crystal; system; method; remark; EB of occupied level 13 (numbered from the HOMO, degenerate levels grouped) [eV]; EB of occupied level 14 (numbered from the HOMO, degenerate levels grouped) [eV]; EB of occupied level 15 (numbered from the HOMO, degenerate levels grouped) [eV]; EB of occupied level 16 (numbered from the HOMO, degenerate levels grouped) [eV]; EB of occupied level 17 (numbered from the HOMO, degenerate levels grouped) [eV]; EB of occupied level 18 (numbered from the HOMO, degenerate levels grouped) [eV]
gaseous Mo(NtBu)F; name: (tert-butylimido)fluoromolybdenum; G0W0@ωB97X-D3(BJ)//ωB97X-D3(BJ); not checked against measurements; 14.3; 15.5; 16.0; 18.0; 22.6; 23.1